- Na2MgZrSe4 (space group P2/m), +1% biaxial strain in the (010) plane: r²SCAN volume per atom 23.4 Å3/atom
- SrCuSn2Si (space group I4mm, #107): GGA-PBEsol volume per atom 22.4 Å3/atom
- WNbRuCu (space group P2/m): BEEF-vdW volume per atom 15.1 Å3/atom
- MgSc3Ru2 (space group P4/mmm): HSE volume per atom 18.9 Å3/atom
- HgZn3STe3 (space group P3m1): HSE volume per atom 28.2 Å3/atom
- K2ZnGeCl6 (space group R3, #146), +3% biaxial strain in the (10-10) plane: HSE volume per atom 35.1 Å3/atom
- Nb2C (space group P-3m1, #164): MS1 volume per atom 14.0 Å3/atom
- LaYNi8Ge2 (space group Immm, #71): r²SCAN volume per atom 14.1 Å3/atom
- anti-Ruddlesden–Popper Ca4As2O (space group I4/mmm, #139): GGA-PBEsol volume per atom 22.0 Å3/atom
- In2Al5As4Sb3 (space group R3m, #160): PET-MAD-S 1.6 (machine-learned potential) volume per atom 27.1 Å3/atom
- HfZrW2V4Ge4 (space group I4mm): PET-OMat-S (machine-learned potential) volume per atom 15.7 Å3/atom
- Si2GeSn (space group P3m1), -2% biaxial strain in the (10-10) plane: GGA-PBEsol volume per atom 23.2 Å3/atom
- SnGe7C4 (space group P3m1, #156): GFN1-xTB (tight binding) volume per atom 16.5 Å3/atom
- ZrNb3 (space group Fm-3m, #225): OFR2 volume per atom 18.6 Å3/atom
- HgInPTe (space group R3m), +3% biaxial strain in the (10-10) plane: HSE volume per atom 31.1 Å3/atom
- BaSrTiTe4 (space group P21/m, #11): optB88-vdW volume per atom 37.1 Å3/atom